First-principles data

* monoclinic SrCa2LaTe4 in P2/m: r2SCAN+rVV10 Sr 4d projected DOS at the Fermi level (states/eV per Sr atom) 0.29, Ca 3d projected DOS at the Fermi level (states/eV per Ca atom) 0.25, La 5d projected DOS at the Fermi level (states/eV per La atom) 1.16, La 4f projected DOS at the Fermi level (states/eV per La atom) 0.15, Te 5s projected DOS at the Fermi level (states/eV per Te atom) 0.002, Te 5p projected DOS at the Fermi level (states/eV per Te atom) 0.039
* rhombohedral Th2RuSe in R-3m: r2SCAN+rVV10 volume-normalized absorption cross section of a small nanosphere in water (400–700 nm) 11 μm²/μm³, volume-normalized absorption cross section of a small nanosphere in water (700–1350 nm) 6.3 μm²/μm³
* hexagonal CoTe (cobalt(II) telluride) in P63/mmc: r2SCAN net magnetization 0.00 μB/atom
* orthorhombic AgB3O5 in Pna21: r2SCAN dNN(B–O) 1.35 Å, dNN(Ag–O) 2.31 Å
* triclinic C16H14N2O10 in P-1: r2SCAN+rVV10 E_hull 209 meV per atom, E_coh 5.12 eV per atom, ρ 1.67 g/cm^3
* K2LiInF6 in Fm-3m: r2SCAN with spin–orbit coupling spin-splitting energy ΔE (VB) 0.00 meV, valence-band spin-splitting coefficient α 0.00 eV Å, conduction-band spin splitting 0.00 meV, spin-splitting coefficient α for conduction electrons 0.00 eV Å
* monoclinic LiGaVO4 in C2/m: r2SCAN+U shifted to the HSE06 gap calculated optical absorption onset relative to Eg 0.12 eV, photon energy at which the direct absorption coefficient reaches 10 μm⁻¹ 3.23 eV, absorption coefficient at 589 nm from direct transitions 0.00 per μm, limiting efficiency of a 0.5-micrometre-thick solar cell based on the direct absorption spectrum 7.1 %
* Mg3BeAl8O16 in P63mc: r2SCAN valence-band separation Ev1 − Ev2 0.00 eV